| Formula | Space group | measured | Method | Result |
|---|---|---|---|---|
| hexagonal Mg<sub>9</sub>Si<sub>5</sub> | P6<sub>3</sub>/m, no. 176 | - | r²SCAN shifted to the HSE06 gap | refractive index at long wavelengths 4.81; electronic permittivity 23.1; refractive index at 589 nm 5.32; birefringence at long wavelengths 0.073; birefringence at 589 nm 1.253; onset of direct absorption at 1 per μm 1.12 eV |
| triclinic C<sub>13</sub>H<sub>14</sub>N<sub>2</sub> | P-1, no. 2 | - | r²SCAN+rVV10 | distance to the next valence band 0.08 eV |
| BIBO (BiB<sub>3</sub>O<sub>6</sub>) | - | - | r²SCAN shifted to the HSE06 gap | refractive index at 589 nm (at 4° from b) 1.78; refractive index at 589 nm (at 52° from a) 1.80; refractive index at 589 nm (at 37° from c) 1.91 |
| Y4Pt2Ag | R-3m | - | r²SCAN | interband ε2 (0.5 eV) 84; interband ε2 (0.75 eV) 43; interband ε2 (1 eV) 29; interband ε2 (1.25 eV) 19; interband ε2 (1.5 eV) 14; interband ε2 (2 eV) 6.7 |
| Rb3VTe2S2 | Fmm2 | - | r²SCAN+rVV10 | formation energy -1.13 eV/atom |
| tetragonal TiBi<sub>4</sub> | P4/mcc, no. 124 | - | r²SCAN+rVV10 | electrons per atom (filled shells, Ti 3d) 3.0; band centre from the Fermi level (filled shells, Ti 3d) -1.15 eV; electrons per atom (filled shells, Bi 6s) 1.9; band centre from the Fermi level (filled shells, Bi 6s) -10.76 eV; electrons per atom (filled shells, Bi 6p) 3.2; band centre from the Fermi level (filled shells, Bi 6p) -2.56 eV |
| CdRhF6 | R-3 | - | r²SCAN | mean Bader basin volume (Cd) 14.3 Å³; mean Bader basin volume (Rh) 10.4 Å³; mean Bader basin volume (F) 14.1 Å³ |
| C14H8O2N2Br2 | P-1 | - | r²SCAN+rVV10 | electron density of states mass 4.3 m_e; effective density of conduction states at 300 K 2.2e+20 per cm³; distance to the next conduction band 1.72 eV; hole mass 1.3 m_e; hole density of states mass 1.5 m_e; effective density of valence states at 300 K 4.6e+19 per cm³ |
| hexagonal NbVP | P-62m, no. 189 | - | r²SCAN | electrons per atom (filled shells, Nb 4d) 4.4; band centre from the Fermi level (filled shells, Nb 4d) -3.02 eV; electrons per atom (filled shells, V 3d) 4.1; band centre from the Fermi level (filled shells, V 3d) -1.86 eV; electrons per atom (filled shells, P 3p) 3.6; band centre from the Fermi level (filled shells, P 3p) -5.11 eV |
| tetragonal Mg<sub>3</sub>CuAg<sub>2</sub> | P4/mmm, no. 123 | - | r²SCAN | interband ε2 (0.5 eV) 27; interband ε2 (0.75 eV) 24; interband ε2 (1 eV) 10; interband ε2 (1.25 eV) 9.2; interband ε2 (1.5 eV) 12; interband ε2 (2 eV) 22 |
| monoclinic HgWO<sub>4</sub> | C2/c, no. 15 | - | r²SCAN shifted to the HSE06 gap | refractive index at long wavelengths 2.17; electronic permittivity 4.72; refractive index at 589 nm 2.24; birefringence at long wavelengths 0.235; birefringence at 589 nm 0.265; Abbe number 25 |
| rhombohedral Y<sub>8</sub>GaSe<sub>4</sub>S<sub>3</sub> | R-3m, no. 166 | - | r²SCAN | formation energy -1.99 eV/atom |
| monoclinic Li<sub>2</sub>TlCrF<sub>6</sub> | C2/c, no. 15 | - | r²SCAN+U | formation energy -2.89 eV/atom |
| RbLiPbS2 | C2/m | - | r²SCAN+rVV10 | electrons per atom (filled shells, Rb 4p) 6.0; band centre from the valence band top (filled shells, Rb 4p) -10.59 eV; electrons per atom (filled shells, Pb 6s) 1.8; band centre from the valence band top (filled shells, Pb 6s) -6.91 eV; electrons per atom (filled shells, Pb 6p) 1.8; electrons per atom (filled shells, S 3p) 5.0 |
| orthorhombic Fr<sub>2</sub>CrS<sub>2</sub> | Ibam, no. 72 | - | r²SCAN+rVV10 | electrons per atom (filled shells, Cr 3d) 4.8; band centre from the valence band top (filled shells, Cr 3d) -1.59 eV; electrons per atom (filled shells, S 3p) 5.1; band centre from the valence band top (filled shells, S 3p) -2.91 eV |
| orthorhombic Bi<sub>2</sub>PdO<sub>4</sub> | Pbca, no. 61 | Bi2PdO4 (tetragonal, Bi2CuO4 type, P4/ncc): density = 8.937 g/cm³ (X-ray density, X-ray diffraction) | r²SCAN | energy above hull 7 meV/atom; cohesive energy 3.95 eV/atom; density 9.22 g/cm³; formation energy with spin-orbit coupling -0.973 eV/atom |